We ran RPBE on the C14 ScMn₂(101̄0) surface in #194 (12.6 Å thick film) (remark: doubtful) and found that its density of states within about 0.2 eV of the Fermi level is 1.028 states/eV per atom.

We ran DFT (PBEsol) on the TaNb₃N₄(112̄0) surface in #187 (4.4 Å thick film) and found that its density of states within about 0.2 eV of the Fermi level is 0.715 states/eV per atom.

When the TaRu₃(111) surface in #221 (4.5 Å thick film) is calculated with DFT (PBEsol), the density of states within about 0.2 eV of the Fermi level is 1.170 states/eV per atom.

When the (110) surface of beta-LiAl in Fd-3m (9.0 Å film) is calculated with DFT (PBE), the density of states within about 0.2 eV of the Fermi level is 0.310 states/eV per atom.

When the (001) surface of GaAl2 in Immm (13.0 Å film) is calculated with r2SCAN meta-GGA, the density of states within about 0.2 eV of the Fermi level is 0.424 states/eV per atom.

When a thin film exposing the (101̄0) face of AuCuSn₂ (approx. thickness 7 Å, In instead of the outermost Sn) is calculated with DFT (PBEsol) (remark: doubtful), the density of states within about 0.2 eV of the Fermi level is 0.419 states/eV per atom.

When the orthorhombic platinum silicide(100) surface in #62 (11.2 Å thick film) is calculated with DFT (PBE), the density of states within about 0.2 eV of the Fermi level is 0.282 states/eV per atom.

When the Li₂CaSi(110) surface in #123 (10.0 Å thick film) is calculated with DFT (PBEsol) (remark: doubtful), the density of states within about 0.2 eV of the Fermi level is 0.862 states/eV per atom.

We ran r2SCAN meta-GGA on the CoCu₂(100) surface in #139 (6.1 Å thick film) and found that its density of states within about 0.2 eV of the Fermi level is 0.572 states/eV per atom, its spin polarisation near the Fermi level is -49.39 % and its largest spin moment on one atom is 1.963 μB.

We ran DFT (PBEsol) on the BaCuInH₆(110) surface in #216 (10.8 Å thick film) and found that its density of states within about 0.2 eV of the Fermi level is 0.168 states/eV per atom.

We ran DFT-LDA on the TaNb₂CN₂(010) surface in #71 (8.8 Å thick film) and found that its density of states within about 0.2 eV of the Fermi level is 0.480 states/eV per atom.

We ran DFT (PBE) on the (111) surface of fcc Ir in Fm-3m (11.2 Å film) and found that its density of states within about 0.2 eV of the Fermi level is 1.172 states/eV per atom.

When the (010) surface of MgCu2O3 in Pmmn (14.3 Å film) is calculated with DFT (PBE), the density of states within about 0.2 eV of the Fermi level is 0.388 states/eV per atom and the largest spin moment on one atom is 0.343 μB.

We ran rSCAN on the InGaBi₂(001) surface in #137 (14.8 Å thick film) (remark: doubtful) and found that its density of states within about 0.2 eV of the Fermi level is 0.319 states/eV per atom.

We ran PBE+D3(BJ) on a 2D form of tantalum diselenide in #12 (N = 2 layers) and found that its density of states within about 0.2 eV of the Fermi level is 0.469 states/eV per atom.

When MnFe₂Co in #65 is calculated with DFT (PBEsol), the density of states within about 0.2 eV of the Fermi level is 1.333 states/eV per atom, the mean Fermi velocity is 2.444 10⁵ m/s, the spin polarisation near the Fermi level is 3.42 % and the largest spin moment on one atom is 2.282 μB.

When the body-centered cubic molybdenum(001) surface (4.7 Å thick film) is calculated with DFT (PBEsol), the density of states within about 0.2 eV of the Fermi level is 2.182 states/eV per atom.

When a 2D form of TaSTe in #160 (N = 2 layers) is calculated with PBE+D3(BJ), the density of states within about 0.2 eV of the Fermi level is 0.750 states/eV per atom.

We ran r2SCAN+rVV10 on barium disilicide in #141 and found that its density of states within about 0.2 eV of the Fermi level is 0.322 states/eV per atom.

We ran DFT (PBEsol) on the NaAlGe(100) surface in #129 (6.2 Å thick film) and found that its density of states within about 0.2 eV of the Fermi level is 0.296 states/eV per atom.

When rutile WO2 in P42/mnm is calculated with DFT (PBEsol), the density of states within about 0.2 eV of the Fermi level is 0.245 states/eV per atom.

We ran WC on the RuCuAl₄(100) surface in #129 (4.1 Å thick film) and found that its density of states within about 0.2 eV of the Fermi level is 0.597 states/eV per atom.

We ran DFT-LDA on lanthanum aluminum germanide in #109 (remark: doubtful) and found that its density of states within about 0.2 eV of the Fermi level is 0.243 states/eV per atom.

We ran RPBE on a thin film exposing the (100) face of CoNi₃Si₄ (around 8 Å in thickness, indices relative to the ordered structure's axes) and found that its density of states within about 0.2 eV of the Fermi level is 0.488 states/eV per atom.

We ran DFT (PBE) on the Ni₃Ga₂Sn₂(001) surface in #12 (9.8 Å thick film) and found that its density of states within about 0.2 eV of the Fermi level is 0.350 states/eV per atom.

When a 2D form of W₄SeTe₇ in #6 (1 ML) is calculated with optB86b-vdW, the density of states within about 0.2 eV of the Fermi level is 0.202 states/eV per atom.

We ran DFT (PBEsol) on the ScAu₃(0001) surface in #194 (9.6 Å thick film) (remark: doubtful) and found that its density of states within about 0.2 eV of the Fermi level is 0.672 states/eV per atom.

When the face-centered cubic gold(111) surface (16.8 Å thick film) is calculated with DFT-LDA, the density of states within about 0.2 eV of the Fermi level is 0.312 states/eV per atom.

We ran revPBE on the (010) surface of CoNiGeSi in Pmc21 (5.8 Å film) and found that its density of states within about 0.2 eV of the Fermi level is 0.487 states/eV per atom.

We ran DFT-LDA on the hcp silver(112̄0) surface (8.8 Å thick film) (remark: doubtful) and found that its density of states within about 0.2 eV of the Fermi level is 0.205 states/eV per atom.

When the CsCl-type cobalt aluminide(110) surface (8.0 Å thick film) is calculated with DFT (PBEsol), the density of states within about 0.2 eV of the Fermi level is 0.715 states/eV per atom.

We ran DFT (PBE) on tetragonal tungsten disilicide and found that its density of states within about 0.2 eV of the Fermi level is 0.089 states/eV per atom.